DFT results

Q: What does r2SCAN+U and HSE06 give for DyCrO₄ (#98)?
A: The maximum thickness-shear-mode (TSM) coupling coefficient k² is 0.1 %, the thin-film piezo coefficient e31f (max.) is 0.15 C/m2 and the largest energy harvesting figure of merit e31,f²/ε is 0.26 GPa.

Q: What does r2SCAN give for TmAl3(BO3)4 (R32) (remark: signs depend on the cell's orientation)?
A: The piezoelectric constant d11 is -5.0 pC/N and the piezoelectric constant d14 is 7.7 pC/N.

Q: What does r2SCAN+U give for MgMnP₂O₇ (#5)?
A: The phonon cutoff frequency is 1228 cm⁻¹, the highest LO phonon frequency at Γ is 1218 cm⁻¹, the arithmetic mean of the phonon frequencies is 495 cm⁻¹, the Debye temperature from the mean phonon frequency is 950 K, the largest frequency gap in the phonon band structure is 206 cm⁻¹ and the zero-point energy correction is 92.1 meV/atom.

Task: estimate the r2SCAN result for cubic KAlO₂ (remark: has imaginary modes; without LO-TO splitting).
Answer: maximum zone-center phonon frequency (no LO-TO splitting) 975 cm⁻¹

Task: estimate the r2SCAN + spin-orbit coupling result for holes in Sr₂Pd₃O₈ (#166) (remark: The undoped crystal's own electrons and holes change the coefficient by 10 μV/K or more up to 10¹⁸ per cm³ at 600 K and up to 10¹⁹ at 900 K, and the second set's often at heavier doping and lower temperature too. Those values, of which some even have their sign reversed, hang on the gap, and on giving electrons and holes the same relaxation time. r2SCAN usually makes a gap too narrow. HSE06 gives these bands a gap of 2.35 eV).
Answer: S at carrier concentration 1e+18 cm⁻³ and T = 300 K 628 uV/K, S at carrier concentration 1e+19 cm⁻³ and T = 300 K 430 uV/K, S at carrier concentration 1e+20 cm⁻³ and T = 300 K 237 uV/K and S at carrier concentration 1e+21 cm⁻³ and T = 300 K 79 uV/K

Task: estimate the r2SCAN result for gamma-P₃N₅ (#44).
Answer: root-mean-square displacement of P along one axis at 0 K 0.036 Å and root-mean-square displacement of N along one axis at 0 K 0.048 Å

Q: What does r2SCAN + spin-orbit coupling give for electrons in Mg4Se3S (Pm-3m)?
A: The S at carrier concentration 1e+18 cm⁻³ and T = 300 K is -349 uV/K, the S at carrier concentration 1e+19 cm⁻³ and T = 300 K is -167 uV/K and the S at carrier concentration 1e+20 cm⁻³ and T = 300 K is -77 uV/K.

Q: What does r2SCAN+rVV10 give for BaCaAg2As2 (P-3m1)?
A: The root-mean-square displacement of Ba along one axis at 298 K is 0.100 Å, the root-mean-square displacement of Ca along one axis at 298 K is 0.109 Å, the root-mean-square displacement of Ag along one axis at 298 K is 0.119 Å and the root-mean-square displacement of As along one axis at 298 K is 0.104 Å.

Task: estimate the r2SCAN result for Sr₃Al₃N₅ (#2).
Answer: cv at 298 K 0.493 J/(g K)

Q: What does r2SCAN give for GdCuO₃ (#62) (evaluated at temperature T = 600 K)?
A: The cubic-to-harmonic force ratio in percent at classical thermal displacements is 23, the percentage of the inverse lifetime of heat-carrying phonons due to four-phonon collisions is 8 and the percentage of lattice thermal conductivity from wave-like tunnelling is 9.

Q: What does r2SCAN give for ordered ZnSe₀.₈S₀.₂ (#160)?
A: The αV/3 at 300 K is 7.8 10⁻⁶/K, the average linear thermal expansion coefficient between 300 and 1000 K is 8.3 10⁻⁶/K, the full-QHA average linear expansion coefficient α at 300 K is 8.0 10⁻⁶/K, the mean Gruneisen coefficient γ(300 K) is 0.88, the thermal pressure coefficient γV at 300 K is 1.5 MPa/K and the relative volume increase due to zero-point motion is 0.43 % of volume.

Task: estimate the r2SCAN result for AlPS₄ (#82).
Answer: high-frequency dielectric constant 4.74, phonon contribution to the static permittivity 2.26, RI 2.18, birefringence magnitude 0.031, reflectance in the transparent region below the gap 0.137 and electronic polarizability 18.1 Å³ per formula unit

Task: estimate the r2SCAN + spin-orbit coupling result for YMgInS₄ (#74) (remark: The undoped crystal's own electrons and holes change the coefficient by 10 μV/K or more up to 10¹⁸ per cm³ at 900 K, and the second set's often at heavier doping and lower temperature too. Those values hang on the gap, and on giving electrons and holes the same relaxation time. r2SCAN usually makes a gap too narrow. HSE06 gives these bands a gap of 1.69 eV).
Answer: S_undoped(600 K) with DOS scattering -986 uV/K and S_undoped(900 K) with DOS scattering -653 uV/K

Q: What does r2SCAN+U give for CaMnP4O12 (C2/c) (remark: without LO-TO splitting)?
A: The maximum zone-center phonon frequency (no LO-TO splitting) is 1320 cm⁻¹.

Q: What does r2SCAN+U and HSE06 give for ZrV₃O₉ (#9)?
A: The static dielectric constant ε0 is 15.

Q: What does r2SCAN give for SmNbO4 (C2/c)?
A: The minimum Nb–O interatomic distance is 1.85 Å and the minimum Sm–O interatomic distance is 2.38 Å.

Task: estimate the r2SCAN result for SnTa(PO4)3 (R3c) (remark: has imaginary modes; without LO-TO splitting).
Answer: maximum zone-center phonon frequency (no LO-TO splitting) 1291 cm⁻¹

Q: What does r2SCAN give for Ta₅AuS (#216)?
A: The F_vib including zero-point energy at 50 K is 28 meV/atom, the F_vib including zero-point energy at 100 K is 24 meV/atom, the F_vib including zero-point energy at 200 K is 3 meV/atom, the F_vib including zero-point energy at 298 K is -29 meV/atom, the F_vib including zero-point energy at 600 K is -171 meV/atom and the F_vib including zero-point energy at 1000 K is -418 meV/atom.

Q: What does r2SCAN + spin-orbit coupling give for holes in anti-K2NiF4-type Sr₄P₂O?
A: The S at carrier concentration 1e+18 cm⁻³ and T = 300 K is 583 uV/K, the S at carrier concentration 1e+19 cm⁻³ and T = 300 K is 387 uV/K, the S at carrier concentration 1e+20 cm⁻³ and T = 300 K is 209 uV/K and the S at carrier concentration 1e+21 cm⁻³ and T = 300 K is 79 uV/K.

Q: What does HSE06 give for Cs₄FeO₃ (#2)?
A: The high-frequency dielectric constant is 3.47, the RI is 1.86, the birefringence magnitude is 0.032, the reflectance in the transparent region below the gap is 0.091 and the electronic polarizability is 22.3 Å³ per formula unit.

Q: What does r2SCAN give for gamma-Li₃PS₄ (evaluated at temperature T = 600 K)?
A: The phonon thermal conductivity (κph) is 2.1 W m⁻¹ K⁻¹, the κL (isotopically pure) is 2.1 W m⁻¹ K⁻¹, the lattice thermal conductivity including grain-boundary scattering (100 nm grains) is 1.7 W m⁻¹ K⁻¹, the lattice component of thermal diffusivity is 1.1 mm²/s, the volumetric heat capacity at constant volume is 2.00 MJ/(m³ K) and the heat-capacity-weighted relative anharmonic linewidth (% of phonon frequency) is 5.3.

Task: estimate the HSE06 + spin-orbit coupling result for holes in ordered Hg₀.₅Cd₀.₅O (#166).
Answer: S at carrier concentration 1e+18 cm⁻³ and T = 300 K 728 uV/K, S at carrier concentration 1e+19 cm⁻³ and T = 300 K 530 uV/K, S at carrier concentration 1e+20 cm⁻³ and T = 300 K 334 uV/K and S at carrier concentration 1e+21 cm⁻³ and T = 300 K 150 uV/K

Task: estimate the HSE06 + spin-orbit coupling result for AgPdO₂ (#10).
Answer: carrier concentration n = p in the undoped material at 600 K 1.4e+15 cm^-3 and carrier concentration n = p in the undoped material at 900 K 1.5e+17 cm^-3

Q: What does r2SCAN+U give for MnIn₂O₄ (#227)?
A: The formation energy from the elements is -2.0 eV per atom.